LaFe₄As₂ (space group No. 136)
functional: DFT-r2SCAN
ρ: 7.46 g cm⁻³
formation energy with respect to competing phases: 138 meV per atom
cohesive energy E_c: 4.47 eV per atom
Fermi-level density of states: 0.41 per eV per atom

Ba₄Zn₄Pb₃Sb₄ (space group No. 111)
functional: DFT-r2SCAN
ρ: 6.37 g cm⁻³
formation energy with respect to competing phases: 174 meV per atom
cohesive energy E_c: 2.73 eV per atom
Fermi-level density of states: 0.44 per eV per atom

Na2TiCl4 (space group Pbam)
functional: DFT-r2SCAN
ρ: 2.48 g cm⁻³
formation energy with respect to competing phases: 24 meV per atom
cohesive energy E_c: 3.67 eV per atom

CaAl2O4 (space group P2/c)
functional: DFT-r2SCAN
ρ: 3.45 g cm⁻³
formation energy with respect to competing phases: 35 meV per atom
cohesive energy E_c: 6.24 eV per atom
measured: CaAl2O4 (monoclinic, P21/c): density = 2.98 g/cm³ (298 K)

NaBaSb (space group No. 189)
functional: DFT-r2SCAN
ρ: 4.39 g cm⁻³
formation energy with respect to competing phases: -78 meV per atom
cohesive energy E_c: 2.96 eV per atom

lanthanum yttrium sulfide (space group No. 70)
functional: DFT-r2SCAN
ρ: 3.76 g cm⁻³
formation energy with respect to competing phases: 109 meV per atom
cohesive energy E_c: 5.75 eV per atom

Li₂V₅O₁₂ (space group No. 1)
functional: r2SCAN+U
ρ: 2.99 g cm⁻³
formation energy with respect to competing phases: 66 meV per atom

Li₄Sr₃Ge₂N₆ (space group No. 12)
functional: DFT-r2SCAN
ρ: 4.39 g cm⁻³
formation energy with respect to competing phases: 35 meV per atom
cohesive energy E_c: 3.91 eV per atom

silicon nitride (space group No. 161)
functional: DFT-PBE
ρ: 3.16 g cm⁻³
formation energy with respect to competing phases: 146 meV per atom
cohesive energy E_c: 5.89 eV per atom
measured: Si3N4 (hexagonal): cohesive energy = 5.93 eV per atom (atomization energy from thermochemical data at 298 K); Si3N4 (phase not stated): density = 3.18 g/cm³ (whiskers)

TlMoCl₄ (space group No. 12)
functional: r2SCAN+rVV10
ρ: 4.97 g cm⁻³
formation energy with respect to competing phases: 23 meV per atom
cohesive energy E_c: 3.53 eV per atom

KBeAs (space group No. 194)
functional: DFT-PBE
ρ: 2.95 g cm⁻³
formation energy with respect to competing phases: -74 meV per atom
cohesive energy E_c: 2.92 eV per atom

Cs₂NiCoO₄ (space group No. 5)
functional: r2SCAN+U
ρ: 5.24 g cm⁻³
formation energy with respect to competing phases: 86 meV per atom

Mn₃Be₂Al (space group No. 164)
functional: DFT-r2SCAN
ρ: 5.11 g cm⁻³
formation energy with respect to competing phases: 103 meV per atom
cohesive energy E_c: 3.61 eV per atom
Fermi-level density of states: 0.44 per eV per atom

LiB₂C₂ (space group No. 60)
functional: DFT-r2SCAN
ρ: 1.92 g cm⁻³
formation energy with respect to competing phases: 227 meV per atom
cohesive energy E_c: 5.91 eV per atom
Fermi-level density of states: 0.26 per eV per atom

Zr₂VW₃ (space group No. 166)
functional: DFT-PBE
ρ: 11.97 g cm⁻³
formation energy with respect to competing phases: -14 meV per atom
cohesive energy E_c: 7.29 eV per atom
Fermi-level density of states: 0.67 per eV per atom

MnCrAsO₆ (space group No. 113)
functional: PBE+U
ρ: 5.16 g cm⁻³
Fermi-level density of states: 0.33 per eV per atom

lithium barium orthosilicate (space group No. 121)
functional: DFT-r2SCAN
ρ: 4.09 g cm⁻³
formation energy with respect to competing phases: 51 meV per atom
cohesive energy E_c: 5.47 eV per atom

Mn₂Zn₂As₂Te (space group No. 119)
functional: r2SCAN+rVV10
ρ: 5.56 g cm⁻³
formation energy with respect to competing phases: 37 meV per atom
cohesive energy E_c: 3.08 eV per atom

HoPt₂Ge (space group No. 194)
functional: DFT-PBE
ρ: 13.85 g cm⁻³
formation energy with respect to competing phases: 52 meV per atom
Fermi-level density of states: 0.46 per eV per atom

TmPaO₄ (space group No. 123)
functional: DFT-r2SCAN
ρ: 10.24 g cm⁻³

Li₂AuTl (space group No. 216)
functional: DFT-r2SCAN
ρ: 9.66 g cm⁻³
formation energy with respect to competing phases: 6 meV per atom
cohesive energy E_c: 2.55 eV per atom
Fermi-level density of states: 0.30 per eV per atom

trigonal lithium hexafluorozirconate
functional: DFT-r2SCAN
ρ: 3.69 g cm⁻³
formation energy with respect to competing phases: -10 meV per atom
cohesive energy E_c: 5.26 eV per atom

C₂H₃O₂Br (space group No. 4)
functional: r2SCAN+D4
ρ: 2.07 g cm⁻³
formation energy with respect to competing phases: 331 meV per atom

Rb3As7 (space group Cc)
functional: r2SCAN+rVV10
ρ: 3.93 g cm⁻³
cohesive energy E_c: 2.82 eV per atom

silane (space group No. 217)
functional: r2SCAN+D3
ρ: 0.81 g cm⁻³
formation energy with respect to competing phases: 6 meV per atom

Rb₂AuSb (space group No. 63)
functional: DFT-PBE
ρ: 5.16 g cm⁻³
cohesive energy E_c: 2.32 eV per atom

α-cesium perrhenate (space group No. 141)
functional: optB86b-vdW
ρ: 5.01 g cm⁻³
formation energy with respect to competing phases: 13 meV per atom
measured: CsReO4 (orthorhombic H0_4, Pnma): density = 4.99 g/cm³

BaLaFe₂O₆ (space group No. 123)
functional: r2SCAN+U
ρ: 6.58 g cm⁻³
formation energy with respect to competing phases: 19 meV per atom
Fermi-level density of states: 0.11 per eV per atom

LiGd₂Al (space group No. 225)
functional: DFT-r2SCAN
ρ: 5.76 g cm⁻³
formation energy with respect to competing phases: 35 meV per atom
cohesive energy E_c: 3.53 eV per atom
Fermi-level density of states: 0.66 per eV per atom

K₂ThO₃ (space group No. 12)
functional: DFT-r2SCAN
ρ: 5.33 g cm⁻³
formation energy with respect to competing phases: -85 meV per atom
cohesive energy E_c: 5.51 eV per atom
measured: K2ThO3 (monoclinic, Li2TiO3 type, C2/c): density = 5.4 g/cm³ (experimental density)

MgCrO4 (space group P3121)
functional: DFT-PBE
ρ: 1.99 g cm⁻³
formation energy with respect to competing phases: 36 meV per atom
cohesive energy E_c: 5.14 eV per atom

orthorhombic chromium monoboride
functional: DFT-PBE
ρ: 6.25 g cm⁻³
formation energy with respect to competing phases: 10 meV per atom
cohesive energy E_c: 5.71 eV per atom
Fermi-level density of states: 0.69 per eV per atom
measured: density = 6.11 g/cm³ (orthorhombic, theoretical density)